First-principles data

compound & symmetry & case & method & remark & activation energy of diffusion at a fixed vacancy concentration [eV] \\
\hline
HfC & Fm-3m & Sn migration by the vacancy mechanism, on Hf's site, paired with a vacancy of Hf & r²SCAN & this method missed its lab check; a lower resting form isn't counted; a lower path may be missing & 4.18 \\
tungsten carbide W$_{2}$C & P$\bar{3}$1m & Ge diffusing by the vacancy mechanism, substituting for W, as a complex with a vacant W site & PBEsol on r²SCAN geometries & the same calculation in r2SCAN missed its lab check & 1.87 \\
Ir-Al compound IrAl & Pm$\bar{3}$m & Sb diffusing by the vacancy mechanism, substituting for Al, as a complex with a vacant Al site & r²SCAN & this method missed its lab check; the ideal crystal is unstable in this method; may not be converged with the cell's size; an upper bound & 1.40 \\
tantalum nitride Ta$_{2}$N & P$\bar{3}$1m & K diffusing by the vacancy mechanism, substituting for Ta, as a complex with a vacant Ta site & RPBE on r²SCAN geometries & the same calculation in r2SCAN missed its lab check & 3.36 \\